First-principles data

Calculations on PtLi2F (P63/mmc, #194) with r2SCAN+rVV10, from the Fermi surface yield a mean plasma frequency of 5.69 eV.
Calculations on TcZrSc (I4mm, #107) with a learned potential, which relaxed it where DFT didn't yield a volume, as a learned potential alone relaxes it of 19.82 Å³ per atom, a formation energy, as a learned potential alone relaxes it of -0.207 eV per atom and an energy above rivals, as a learned potential alone relaxes it of 40 meV per atom.
With r2SCAN, we obtain for GaHgNi3S2 (R-3m, #166) a density of 7.85 g/cm³, an energy above competing phases of 60 meV/atom, a cohesive energy of 3.67 eV/atom and a states at Fermi level of 0.25 per eV per atom.
Calculations on HgAg2SI2 (Cmc21, #36) with at 0 K, r2SCAN+rVV10 yield a largest clamped Pockels coefficient r of 4.58 pm/V, a clamped n³r in the best direction of 53.9 pm/V and a largest clamped n³r over the permittivity along the field of 5.29 pm/V.
With r2SCAN, we obtain for Zr4Hf4N (P3m1, #156) a net moment of 0.00 μB per atom.
Calculations on Al2Cu2Se3S (C2, #5) with r2SCAN yield a computed band gap of 1.67 eV.
Calculations on KNa5As2 (R-3m) with r2SCAN yield a computed Kane energy of the transition across the least direct gap of 8.36 eV.
Calculations on SnTlBa (P3m1, #156) with r2SCAN yield a density of 7.05 g/cm³, an energy above competing phases of 28 meV/atom, a cohesive energy of 3.04 eV/atom and a states at Fermi level of 0.41 per eV per atom.